{"formula": "monoclinic AgLi7O4", "sg": "P2/m, monoclinic", "xc": "WC", "calculated minimum vertical band gap [eV]": 2.421}